First-principles data

Formula & Space group & Functional & Formation energy per atom [eV atom⁻¹] \\
\hline
Ga$_{6}$BP$_{6}$Sb & R3m, No. 160 & r²SCAN & -0.3 \\